DFT results

Q: What does PBE+D3(BJ) give for a sheet of tellurantimony (diantimony tritelluride) (3L)?
A: The cleavage energy is 0.48 J/m².